Calculated properties

Compound  Space group  Case  Method  Remark  Specific surface energy [J m-2]
(110) Al₂AgV surface  P4/mmm  slab thickness = 7.8 Å  vdW-DF-C09  doubtful: it includes the strain energy of another functional's geometry  1.8
(100) Cu₅Co₂ surface  C2/m  slab thickness = 4.1 Å  r²SCAN  -  1.9
(001) Sn₂AgAu surface  P2₁/m  slab thickness = 21.1 Å  HSEsol  doubtful: it includes the strain energy of another functional's geometry  0.5
(100) MoTa₃ surface  C2/m  slab thickness = 13.8 Å  EAM (force field)  -  2.1
(010) Mo₆Nb₂Ti surface  P1̄  slab thickness = 13.3 Å  HSE06  doubtful: it includes the strain energy of another functional's geometry  2.9
(001) Sn₆InNi₄ surface  I4̄2m  slab thickness = 14.1 Å  optB86b-vdW  doubtful: it includes the strain energy of another functional's geometry  0.7
(001) MgCaS₂ surface  Cmcm  slab thickness = 8.2 Å  HSE06  -  0.3
Ge3SiC  Cm  (010) surface, 5.5 Å film  r²SCAN  -  1.0
(001) NbCaO₃ surface  Pnma  slab thickness = 10.9 Å  BLYP  doubtful: it includes the strain energy of another functional's geometry  1.1
B5As3Sb2  C2  (100) surface, 15.7 Å film  r²SCAN  -  1.7
Sc2NiIn2Sn4  Cmmm  (100) surface, 8.5 Å film  PET-MAD-S 1.6 (machine-learned potential)  -  1.0
(101) Al₅Ni₂PtCo₂ surface  P4/mmm  slab thickness = 11.1 Å  SevenNet-l3i5 (machine-learned potential)  -  1.9
(010) Ni₅Ti surface  Cmmm  slab thickness = 21.1 Å  PBEsol  -  2.4
Ag2SO3  P21/c  (001) surface, 9.4 Å film  PET-OMAD-S (machine-learned potential)  -  0.3
(010) Sn₄Ni₂Ca₃ surface  C2/m  slab thickness = 6.8 Å  r²SCAN  doubtful: the cell's symmetry or starting geometry may have kept it from a lower structure  0.9
CaAuZn3  Cmcm  (110) surface, 10.2 Å film  r²SCAN  -  0.8
EuRhSi3  I4mm  (100) surface, 4.2 Å film  HSE06  doubtful: it includes the strain energy of another functional's geometry  1.2
(010) In₂AgBa₂ surface  C2/m  slab thickness = 7.8 Å  r²SCAN  doubtful: it includes the strain energy of another functional's geometry  0.6
Sr2Pd4P3  I-4m2  (100) surface, 4.2 Å film  r²SCAN+rVV10  -  1.4
Ta3W2Mo  P4/mmm  (110) surface, 6.8 Å film  PBEsol  -  3.2
(010) In₂Hf surface  Cmmm  slab thickness = 20.2 Å  HSE06  doubtful: it includes the strain energy of another functional's geometry  1.2
AuCu5Sn6  P-31m  (11-20) surface, 10.8 Å film  PET-OMat-S (machine-learned potential)  -  0.7
(110) InPdPtSc surface  F4̄3m  slab thickness = 4.6 Å  MACE-MPA-0 (machine-learned potential)  -  1.0
(010) CoSc₂Si₂ surface  C2/m  slab thickness = 3.9 Å  LDA  doubtful: it includes the strain energy of another functional's geometry  2.3
(100) RuHfSi surface  Pnma  slab thickness = 12.7 Å  PET-OMAD-S (machine-learned potential)  -  2.6
(110) AlZnY₂ surface  P4/mmm  slab thickness = 7.5 Å  r²SCAN+SOC  doubtful: it includes the strain energy of another functional's geometry  1.2
(112̄0) Zn₃La₂Mg₃ surface  R3m  slab thickness = 5.0 Å  PET-OMAD-S (machine-learned potential)  -  0.7
(100) ThCsS₂F surface  P2₁/m  slab thickness = 7.9 Å  PET-MAD-S 1.6 (machine-learned potential)  -  0.5
(010) titanium monoaluminide surface  Pmma  slab thickness = 13.5 Å  r²SCAN+D3(BJ)-ATM  -  1.9
Sc2RuSn  P4/mmm  (110) surface, 4.5 Å film  PBEsol  -  1.4
(100) Au₆PdMg surface  I4/mmm  slab thickness = 4.0 Å  PET-OMAD-S (machine-learned potential)  -  1.3
(112̄0) Ni₃Co₄Fe surface  R3m  slab thickness = 4.9 Å  GAM  doubtful: it includes the strain energy of another functional's geometry  2.5